First-principles data

r2SCAN meta-GGA run on TiCu5Sn2 [P4/mmm] finished: Fermi-level DOS projected onto Ti 3d orbitals (per eV per Ti atom) = 1.31, Fermi-level DOS projected onto Cu 3d orbitals (per eV per Cu atom) = 0.071, Fermi-level DOS projected onto Sn 5s orbitals (per eV per Sn atom) = 0.013, Fermi-level DOS projected onto Sn 5p orbitals (per eV per Sn atom) = 0.19